First-principles data

According to r2SCAN meta-GGA, gamma-Si3N4 has a CBM effective mass of 0.38 m_0. Measurements on Si3N4 (amorphous) find an electron mass of 0.5 m_e (film, approximate value).